Simulation summary

We ran r2SCAN on a neutral H interstitial in Na2TiGeO5 in P4/nmm (36-atom cell, from the pure elements) and found that its energy of formation is 1.96 eV. When a neutral Pt antisite on the Mg site (10-fold site) in tetragonal Mg₄YPt₅ in P4/mmm, no. 123 (40-atom cell) is calculated with r2SCAN, the density of states within about 0.4 eV of the Fermi energy is 0.320 states/eV per atom. When a 2D sheet of Zr₁₂S₆Se₁₇Cl is calculated with r2SCAN (remark: doubtful), the vacuum work function is 5.01 eV. We ran SevenNet-l3i5 (machine-learned potential) on the (100) tetragonal GaSb surface in I4̄m2, no. 119 (5.5 Å film) and found that its surface energy is 0.15 J/m². When orthorhombic Hf₃GaC in Cmcm, no. 63 is calculated with r2SCAN, the density of states within about 0.4 eV of the Fermi energy is 0.486 states/eV per atom. When the (110) L21 Ni₂MnSn surface (6.3 Å film) is calculated with MACE-MPA-0 (machine-learned potential), the surface energy is 1.26 J/m². We ran PET-MAD-S 1.6 (machine-learned potential) on triclinic Cu₈GaAl₂ in P1̄, no. 2 and found that its V/N is 12.2 Å³ per atom. We ran OFR2 on Al on the Co site in C15 TiCo₂ (1 in 16) and found that its density of states within about 0.4 eV of the Fermi energy is 1.373 states/eV per atom. We ran rev-vdW-DF2 on the (010) monoclinic GaAlN₂ surface in Cm, no. 8 (6.3 Å film) and found that its conduction band minimum below the vacuum level is 3.74 eV. When Ca on the Ba site (10-fold site) in orthorhombic Ba₂CdS₃ in Pnma, no. 62 (1 in 16) is calculated with HSE06, the calculated widest band gap in the vicinity of the Fermi level is 3.154 eV and the calculated highest occupied to lowest unoccupied eigenvalue gap is 3.154 eV. When the (100) triclinic Pb₇S₅Se₂ surface in P1̄, no. 2 (8.2 Å film) is calculated with HSE06, the mean nearest-neighbour distance is 2.734 Å, the z_max − z_min of the slab's atomic positions is 7.623 Å and the minimum atomic pair distance r_min is 2.611 Å. When N on the O site (site 3 of 6) in triclinic Sc₂ZnVO₆ in P1, no. 1 (1 in 18) is calculated with r2SCAN, the M_tot per cell is 2 Bohr magnetons and the largest single-site spin moment (m_max) is 0.795 Bohr magnetons. When the (001) cubic MnGa₁₂ surface in Im3̄, no. 204 (11.2 Å film) is calculated with r2SCAN (remark: doubtful), the surface energy is 0.58 J/m². When the (100) tetragonal LaIr₂Ga₂ surface in P4/nmm, no. 129 (4.3 Å film) is calculated with r2SCAN, the surface energy is 1.35 J/m². When the (100) monoclinic Ca₂ScCu₉ surface in C2/m, no. 12 (4.1 Å film) is calculated with HSE06 (remark: doubtful: it includes the strain energy of another functional's geometry), the surface energy is 0.95 J/m². When hexagonal LuIrSn in P6̄2m, no. 189 is calculated with r²SCAN+SOC (remark: doubtful: it includes the strain energy of another functional's geometry), the ΔE_f is -0.89 eV/atom. We ran r2SCAN on V substituting for Cd in CdSiP2 in I-42d (1 in 10) and found that its M_tot per cell is 3 Bohr magnetons and its largest single-site spin moment (m_max) is 2.341 Bohr magnetons. We ran PBEsol on the (112̄0) rhombohedral SrCaNF surface in R3m, no. 160 (5.4 Å film) and found that its conduction band minimum below the vacuum level is 2.21 eV. We ran LDA on Ca6ZnGa in I4/mmm and found that its calculated energy band gap is 0.00 eV. When the (100) tetragonal Y₅SnS₄ surface in I4/m, no. 87 (13.3 Å film) is calculated with r2SCAN (remark: doubtful), the density of states within about 0.2 eV of the Fermi energy is 0.456 states/eV per atom. We ran rSCAN on BeZnTe2 in Pna21 (remark: doubtful) and found that its m_e* is 0.30 m_0. We ran PBEsol on the (112̄0) rhombohedral SrPtAl₂ surface in R3̄m, no. 166 (10.8 Å film) and found that its surface energy is 1.24 J/m². We ran PET-OMat-S (machine-learned potential) on a neutral missing Pt atom (site 1 of 4) in tetragonal YZr₂Pt₉ in P4/mmm, no. 123 (24-atom cell, from the pure elements) and found that its energy of formation is 1.86 eV. We ran TPSS on a neutral Al vacancy (site 2 of 2) in CaMg2Al2N4 in Cm (27-atom cell, from the pure elements) (remark: doubtful: it includes the strain energy of another functional's geometry) and found that its energy of formation is 8.26 eV.